interstitial O atom close to the interface of HfO2/SiO2 with Si0.5Ge0.5(001) pseudomorphically strained to Si, 0.1 Å into the amorphous SiO2 from interface 1, the upper (001) face of Si0.5Ge0.5, bound to 2 silicon atoms in charge 0 and 2 in charge -2 / HSE06 hybrid DFT (remark: one site in one model; one charge is only metastable; the defect moves or rebonds away from this site; not converged with the cell's size; this method missed its lab check) / vertical charge transition level above the Si0.5Ge0.5 VBM (charge -1 → -2): 1.16 eV / Franck-Condon relaxation energy in charge state -2 after the vertical transition from -1: 0.20 eV / vertical charge transition level above the Si0.5Ge0.5 VBM (charge -2 → -1): 0.81 eV / Franck-Condon relaxation energy in charge state -1 after the vertical transition from -2: 0.15 eV / configuration coordinate displacement ΔQ for the -1/-2 transition: 2.0 amu^½ Å
near-interface Ge vacancy in SiO2/Si0.5Ge0.5(001) (Si0.5Ge0.5 pseudomorphic to Si), depth in Si0.5Ge0.5 = 6.4 Å relative to interface 1, first-shell neighbours 2×Ge, 2×Si / HSE06 hybrid DFT (remark: one site in one model; one charge is only metastable; a nearby site is lower; a lower state of another sort isn't counted; this method missed its lab check) / vertical charge transition level above the Si0.5Ge0.5 VBM (charge -2 → -3): 1.10 eV / Franck-Condon relaxation energy in charge state -3 after the vertical transition from -2: 0.13 eV / vertical charge transition level above the Si0.5Ge0.5 VBM (charge -3 → -2): 0.86 eV / Franck-Condon relaxation energy in charge state -2 after the vertical transition from -3: 0.11 eV / configuration coordinate displacement ΔQ for the -2/-3 transition: 3.0 amu^½ Å